1. Cu₃₁P [Pm3̄m], NSP calculation: r2SCAN enthalpy of formation 0.00 eV atom⁻¹
2. ScIr₂O₆ [P3̄1m]: r2SCAN enthalpy of formation -1.60 eV atom⁻¹
3. Hf₈C₂O [C2/m]: r2SCAN ρ_calc 12.81 g/cm3, decomposition energy ΔE_d (compound minus competing phases) 84 meV per atom, cohesive energy E_c 7.15 eV atom⁻¹, N(E_F) 0.37 per eV per atom
4. CaTaN₂ [R3̄m]: r2SCAN B_0 215 GPa
5. cadmium selenide [P3₂21]: G₀W₀@r2SCAN (with r2SCAN's spin-orbit coupling added) computed lowest direct G₀W₀ quasiparticle gap including SOC 1.49 eV, smallest vertical gap minus band gap by single-shot GW including spin-orbit effects 0.18 eV
6. zinc silicate-III: r2SCAN+rVV10 shear modulus of elasticity 36 GPa, elastic modulus (E) 95 GPa
7. KUVO₆ [P2₁/c]: HSE06 computed bandgap 3.88 eV
8. KAsSe2 [Cc]: HSE06 computed E_g^dir 2.39 eV
9. Y₅Ge₃ (0001) surface [P6₃/mcm]: RPBE H adsorption energy (RPBE) -1.16 eV
10. Sc2Fe3Si [P63/mmc], (0001) surface: r2SCAN E_vac − E_F 3.40 eV
11. ZrCuGeAs [P4/nmm]: r2SCAN ρ_calc 7.54 g/cm3, decomposition energy ΔE_d (compound minus competing phases) 2 meV per atom, cohesive energy E_c 4.75 eV atom⁻¹, N(E_F) 0.14 per eV per atom
12. rutile stannic oxide [P4₂/mnm]: r2SCAN ρ_calc 6.89 g/cm3, cohesive energy E_c 4.81 eV atom⁻¹ [measured: density 7 g/cm³ (cassiterite, synthetic), cohesive energy 330 kcal/mol, or 4.77 eV per atom (rutile)]